We ran r2SCAN on Pd substituting for Rh (site 1 of 3) in Sr2Rh4AgSb3 (P-4m2) (1 in 16) and found that its substitution energy is 0.09 eV. We ran r2SCAN+D3(BJ) on SO3 (P21/c) and found that its calculated widest gap near the Fermi level is 6.186 eV and its calculated gap between filled and empty levels is 6.186 eV. When La4PtNi3 (Pmm2) is calculated with HISS (remark: doubtful: it relaxed to a cell whose proportions differ from the given one's by over 8%), the density of states within about 0.4 eV of the Fermi level is 0.588 states/eV per atom. When Ga2Se2S3 (Cm) is calculated with LC-ωPBE, the calculated band gap is 7.50 eV. We ran vdW-DF on the (010) Ca6Zn5Ga surface (Cmmm) (22.9 Å thin film) and found that its work function is 2.03 eV. We ran BEEF-vdW on the (11-20) MgLu2TiO6 surface (R-3) (10.9 Å thin film) and found that its ionization energy is 6.36 eV. When the (0001) ScAl2Si2 surface (P-3m1) (18.5 Å thin film) is calculated with PBEsol, the surface energy is 1.10 J/m². When a substitutional Ge impurity at the Ta site (site 2 of 2) in Bi4Ta2O11 (P-1) (1/4 substitution) is calculated with HSE06, the lattice constant a is 6.540 Å, the lattice constant b is 7.578 Å, the lattice constant c is 9.856 Å, the mean distance from the doped site to its 6 nearest neighbours is 1.919 Å and the change in volume per atom is -3.700 %. We ran BLYP on the (110) Rh3Pd surface (P4/mmm) (7.6 Å thin film) (remark: doubtful) and found that its density of states within about 0.2 eV of the Fermi level is 1.874 states/eV per atom. When the (11-20) Li2Nb2Se3S surface (P3m1) (8.6 Å thin film) is calculated with HSE06, the calculated smallest direct gap is 0.628 eV. When a neutral missing Nb atom (site 3 of 3) in ordered Ta0.375Nb0.625 (P4/mmm) (32-atom simulation cell, Nb-rich chemical potentials) is calculated with HSE06 (remark: doubtful: it includes the strain energy of another functional's geometry), the formation energy is 3.14 eV. When In substituting for V in NbVO5 (Pnma) (1 in 4) is calculated with BEEF-vdW (remark: doubtful), the net spin moment of the cell is 2.002 μB. When a neutral missing Zn atom in Pd2AgZn (Fm-3m) (32-atom simulation cell) is calculated with LDA, the density of states within about 0.4 eV of the Fermi level is 0.242 states/eV per atom. We ran LDA on Hg3ZnS2Se2 (Cmm2) and found that its calculated gap between filled and empty levels is 0.000 eV. We ran PBEsol on Ba2IrCuS5O (Cm) (remark: doubtful: the cell and its end members may not have kept one structure) and found that its energy of mixing from Ba2IrCuO6 and Ba2IrCuS6 in the I4/m structure is 53.23 meV/atom. We ran EV93 on the (010) surface of BaAg2VS4 (I222) (10.5 Å film) and found that its density of states within about 0.2 eV of the Fermi level is 0.265 states/eV per atom, its spin polarisation near the Fermi level is 100 % and its largest spin moment on one atom is 1.664 μB.